First-principles data

| Compound | Symmetry | Method | Electronic dielectric permittivity εel (r2SCAN meta-GGA) |
|---|---|---|---|
| Li2ZnSnS4 | Pmn21 | r2SCAN meta-GGA | 4.63 |
| Zn4TeS3 | R3m | r2SCAN meta-GGA | 6.15 |
| orthorhombic AgInS2 | - | r2SCAN meta-GGA | 6.42 |
| argyrodite Cu8SiS6 | - | r2SCAN meta-GGA | 9.47 |
| Li2Sn2Se3 | C2/c | r2SCAN meta-GGA | 8.76 |
| Ag2CdSiS4 | Pc | r2SCAN meta-GGA | 5.81 |
| In3SbS6 | P21/m | r2SCAN meta-GGA | 7.55 |
| ZnAlON | Pca21 | r2SCAN meta-GGA | 4.11 |
| ZnGeAsP | I212121 | r2SCAN meta-GGA | 11.81 |
| Cu2ZnSiTeS3 | P1 | r2SCAN meta-GGA | 7.82 |
| SrSn3S4 | R-3m | r2SCAN meta-GGA | 12.80 |
| Mg2CdZn2Se5 | Imm2 | r2SCAN meta-GGA | 5.43 |
| ZnBe2Te3 | Cc | r2SCAN meta-GGA | 7.23 |
| Al9Si2O16(BO3) | Cm | r2SCAN meta-GGA | 2.68 |
| Pb(BF4)Cl | Pmn21 | r2SCAN meta-GGA | 3.07 |
| alpha-SnWO4 | - | r2SCAN meta-GGA | 6.39 |